Computed values

Crystal  Symmetry  System  Theory  Remark  Result
rhombohedral CaNbO3(11-20) surface  R3c, #161  film thickness 11.1 Å  r2SCAN  -  work function 3.07 eV
monoclinic ordered Ga0.4Al0.6As0.2Sb0.8  Cm, #8  -  r2SCAN  -  E_form -0.29 eV/atom
cubic MgInBi(1 1 0) surface  F-43m, #216  film thickness 9.9 Å  r2SCAN  -  ⟨d_NN⟩ 2.982 Å; slab thickness between the outermost nuclei 7.473 Å; min. internuclear distance 2.891 Å
Nb4Rh4AsP3  Pm  -  r2SCAN  -  mass per unit volume 9.079 g/cm³; ⟨d_NN⟩ 2.436 Å; cell length a 6.381 Å; unit-cell parameter b 3.774 Å; length of lattice vector c 7.223 Å; β angle of the conventional unit cell 90.02 deg
tetragonal W2MoGe3Si3  I4mm, #107  -  r2SCAN  -  E_form -0.14 eV/atom
tetragonal VCoPtPd(1 0 0) surface  I-4m2, #119  film thickness 7.5 Å  PBEsol  doubtful  work function 4.81 eV
tetragonal Al3B2As5(1 0 0) surface  I-4m2, #119  film thickness 3.7 Å  HSE06  -  electron affinity (EA) 3.54 eV
TaRhP  Pnma  (001) surface, 3.6 Å film  HSE06  -  work function 3.99 eV
monoclinic Sc8Ag3AuHg2Al2  Cm, #8  -  PBEsol  -  E_form -0.47 eV/atom
TiWCu  P4/nmm  (100) surface, 6.3 Å film  r2SCAN  -  surface energy per unit area 2.99 J/m2
rhombohedral W4Ni9(10-11) surface  R-3m, #166  film thickness 3.9 Å  HSE06  -  density of states N(E) averaged over approximately E_F ± 0.2 eV 0.653 states/eV per atom
trigonal HfSnSe2Te2  P-3m1, #164  neutral Sn antisite on the Se site, 24 atoms/cell  r2SCAN+D3(BJ)  -  mean radial displacement of the defect's first coordination shell (positive outward) 0.014 Å; displacement d_max of the most displaced host atom 0.089 Å
tetragonal ScRhPtIn(1 0 0) surface  I-4m2, #119  film thickness 10.7 Å  PBEsol  -  density of states N(E) averaged over approximately E_F ± 0.2 eV 0.434 states/eV per atom
Ba2Au3  R-3m  -  PET-OMAD-S (machine-learned potential)  -  E_form -0.62 eV/atom
cubic Cs2NaScH6  Fm-3m, #225  -  HSE06  -  cell length a 9.018 Å
tetragonal Zr2FePt9  P4/mmm, #123  neutral Pt vacancy defect (site 3 of 4), 24 atoms/cell  PBEsol  not the ground state  density of states N(E) averaged over approximately E_F ± 0.4 eV 0.639 states/eV per atom; spin polarization ratio near the Fermi energy -27.39 %; total magnetic moment per cell 9.701 Bohr magnetons; max. atomic spin moment m_s 3.442 Bohr magnetons
La2Ni4AgSb3  P-4m2  -  r2SCAN  -  volume 19.7 Å^3/atom
layered hexagonal MgMoN2  -  substitutional Te impurity at the Mo site, substitution level 1/8  BEEF-vdW  doubtful: it includes the strain energy of another functional's geometry  energy of substitution 7.68 eV
Cu3NbSe3Te  R3m  S substituting for Te, 1 in 4  r2SCAN  -  energy of substitution -0.69 eV
TeAsCl  -  neutral As antisite on the Te site in a sheet, 36 atoms/cell  HSE06  -  calculated maximum bandgap in the neighbourhood of the Fermi energy 2.143 eV; calculated electronic gap between occupied and empty levels 0.000 eV
triclinic LaY2Sc3O9  P1, #1  -  HSE06  -  calculated maximum bandgap in the neighbourhood of the Fermi energy 4.907 eV; calculated electronic gap between occupied and empty levels 4.907 eV
CoNiCu3Al5  P4mm  -  r2SCAN  -  volume 12.4 Å^3/atom
monoclinic NbW3S6Te2  Cm, #8  neutral S vacancy defect (site 4 of 6), 24-atom supercell, referenced to the pure elements  LDA  doubtful: it includes the strain energy of another functional's geometry  ΔE_f 4.11 eV
tetragonal MgInAl  P4/nmm, #129  neutral Al antisite on the In site, 54 atoms/cell  mBEEF  doubtful  density of states N(E) averaged over approximately E_F ± 0.4 eV 0.450 states/eV per atom
monoclinic Hg3Zn3Se3STe2  Cm, #8  -  r2SCAN  -  E_form -0.45 eV/atom
orthorhombic LaHfNO2  I2_12_12_1, #24  substitutional C impurity at the N site, substitution level 1/6  r2SCAN+D3(BJ)-ATM  doubtful: it includes the strain energy of another functional's geometry  energy of substitution 4.44 eV
rhombohedral NbS2  R3m, #160  2D sheet, 1-layer slab  r2SCAN+D3(BJ)  -  work function 5.42 eV
rhombohedral ordered Rb2S0.5Se0.5(11-20) surface  R-3m, #166  film thickness 5.5 Å  r2SCAN  -  electron affinity (EA) 1.12 eV
tetragonal YFe4As2  P4_2/mnm, #136  substitutional P impurity at the As site, substitution level 1/8  PBEsol  doubtful  density of states N(E) averaged over approximately E_F ± 0.4 eV 0.999 states/eV per atom; spin polarization ratio near the Fermi energy -2.81 %; total magnetic moment per cell 4.839 Bohr magnetons; max. atomic spin moment m_s 1.393 Bohr magnetons
rhombohedral ordered In0.5Ga0.5AlS3  R3, #146  -  PBEsol  -  bulk modulus B 95 GPa
hexagonal Ta4CN3  P-6m2, #187  -  PET-MAD-S 1.6 (machine-learned potential)  without LO-TO splitting  ω_max(Γ) 847 1/cm
orthorhombic Cu2Pt3Ag4  Imm2, #44  -  r2SCAN  -  volume 15.4 Å^3/atom